First-principles data

Compound	Symmetry	Functional	Remark	Result
ZnAuF6	R-3, No. 148	r2SCAN	-	net moment 0.00 μB per atom
RhBO3	R-3c	r2SCAN shifted to the HSE06 gap	-	onset of direct absorption at 1 per μm 3.24 eV; calculated onset above band gap 0.11 eV; onset of direct absorption at 10 per μm 3.35 eV; direct absorption at 589 nm 0.00 per μm; efficiency of an ideal solar cell 0.5 μm thick by direct absorption 2.5 %
PrHIBr	P-3m1, No. 164	HSE06	4f levels left out	calculated band gap 4.04 eV
Sc2Ag	Cmcm, No. 63	r2SCAN	-	unscreened plasma energy of free electrons 3.27 eV; least unscreened plasma energy over polarisations 2.78 eV; lowest plasmon 11.67 eV; plasmonic quality −ε1/ε2 at 633 nm 0.17; sunlight absorbed by an opaque piece 43 %; daylight through a 10 nm film 35 %